First-principles data

formula	case	functional	remark	result
Ir_1 on Rh(111)	-	GGA-PBEsol	the same calculation in r2SCAN+rVV10 missed its lab check on metal adatoms; functionals disagree on its spin	atomic adsorption energy with respect to the isolated atom (negative means binding) -5.854 eV
clean Ir(111) surface	O atom (bonded to 2 H, and to Ir of the surface) of intact adsorbed H2O, adsorbed at a surface density of 0.98 × 10¹⁴ per cm²	PBEsol ΔSCF on r2SCAN+rVV10 geometries	not checked against measurements	ΔBE(O 1s) vs. O bonded to 2 H in gas-phase H₂O, after adding the work function Φ of the adsorbate-free surface -1.22 eV
H₂ on Mo(321) with 16.2 preadsorbed Si atoms per nm²	cell cross-section 1.11 nm^2	rev-vdW-DF2	-	d_H–H of the adsorbed species 0.75 Å
tetragonal P42/nmc ZrO₂ with Gd substituting 6.25% of the cation sites and charge-compensating vacancies on 1.56% of the O sites	zero external stress, random alloy modelled by one Zr₃₀Gd₂O₆₃ SQS	HSE	not checked against measurements; 4f levels left out	calculated bandgap energy (counting any defect levels) 5.68 eV